Task: estimate the HSE result for the (10-1) facet of CaSr5Te6 in C2/m (terminated by CaSr5Te6 over CaSr5Te6, from the bulk band edges).
Answer: VBM depth below vacuum 4.9 eV

Q: What does HSE give for the (100) facet of C12H10Dy2O16 in P-1 (terminated by H over H, HO (out of DyCHO3), O (out of HO), H (out of HO), O, DyCO2 (out of DyCHO3), H and 2 C, from the bulk band edges) (remark: 4f levels left out)?
A: The VBM depth below vacuum is 6.5 eV.